Simulation summary

RbZn₂(BO₃)F₂ (R32, rhombohedral) by r2SCAN+rVV10 => ρ_calc 4.47 g/cm³, energy relative to competing phases 58 meV atom⁻¹, cohesive energy (E_coh) 4.69 eV atom⁻¹
KPaF₆ (R3, rhombohedral) by DFT-r2SCAN => ρ_calc 3.97 g/cm³, cohesive energy (E_coh) 5.40 eV atom⁻¹